Computed values

## BiSbN2F2 (space group C2/c, No. 15), neutral bismuth-on-antimony antisite defect (Bi_Sb), periodic cell with 24 atoms
PBE+D3(BJ) results
average nearest-neighbor outward relaxation at the defect site: 0.113 angstrom
maximum change in position of a host atom: 0.204 angstrom

## AuCu3-type LaPd3, neutral lanthanum vacancy (V_La), periodic cell with 32 atoms
r2SCAN results
average nearest-neighbor outward relaxation at the defect site: -0.104 angstrom
maximum change in position of a host atom: 0.104 angstrom